{"compound": "CH3CH adsorbed on Mo/N-terminated β-Mo2N(001)", "method": "rev-vdW-DF2", "smallest bond length between C of the adsorbate and Mo of the surface [angstrom]": 2.27, "smallest bond length between H of the adsorbate and Mo of the surface [angstrom]": 1.94, "maximum C-H bond length within the adsorbate [angstrom]": 1.23, "length of the C–C bond in the adsorbed state [angstrom]": 1.53}
{"compound": "adsorbed CC(C)O on Mo(110)", "method": "rev-vdW-DF2", "remark": "some starts fell apart, so it may be short-lived", "smallest bond length between C of the adsorbate and Mo of the surface [angstrom]": 2.07, "smallest bond length between O of the adsorbate and Mo of the surface [angstrom]": 2.12, "maximum C-C bond length within the adsorbate [angstrom]": 1.45, "intra-adsorbate C–O bond length [angstrom]": 1.41}
{"compound": "CO* on Si-terminated tetragonal MoSi2(112) with O* preadsorbed at 12.1 nm⁻²", "system": "in-plane cell area 1.24 nm²", "method": "rev-vdW-DF2", "remark": "the surface itself rearranges; the layer has a lower arrangement that the search missed; may include a further rebuilding of the surface", "smallest bond length between C of the adsorbate and Mo of the surface [angstrom]": 2.02, "intra-adsorbate C–O bond length [angstrom]": 1.16}